Compound; Case; Method; Remark; Result
extra Ga atom at an interstitial site near the amorphous Al2O3/amorphous InGaZn4O7 interface; 4.7 Å into the amorphous Al2O3 from interface 1, bonded to 5 O at charge +3, bonded to 1 Al + 2 O at charge +1; TASK; "one site in one model; not converged with the cell's size; the same calculation in HSE06 missed its lab check"; thermodynamic transition level ε(+3/+1) relative to the valence band maximum of amorphous InGaZn4O7 1.94 eV
N-on-O substitutional defect near the amorphous HfO2/amorphous InGaZn4O7 heterointerface; a-HfO2 side, 0.7 Å from interface 2, site with 3 Hf nearest neighbors; DFT (r2SCAN); "one site in one model; one charge is only metastable; not converged with the cell's size; the same calculation in HSE06 missed its lab check"; thermodynamic transition level ε(+1/0) relative to the valence band maximum of amorphous InGaZn4O7 1.46 eV